bare Ru(0001) surface, surface Ru atom (bonded to 9 Ru, and to Cl of the adsorbate; level with the adsorbate-free surface's top heavy atom; one of 3 alike) beside reacted AlMeCl2 (split into CH3AlCl (on Ru) and Cl (on Ru)), coverage = 0.99/nm2 | r²SCAN+rVV10 (remark: other products may be lower) | shortest bond length Ru-Ru 2.59 Å | longest bond length Ru-Ru 2.75 Å | bond length Ru-Cl (to the adsorbate) 2.49 Å